RuF2Cl2 in Cmmm, no. 65
functional: HSE06
remark: not the ground state
magnetic moment per atom: 0.40 μB per atom

Zr2CoNiPb2 intermetallic in P-4m2, no. 115
functional: r2SCAN
magnetic moment per atom: 0.16 μB per atom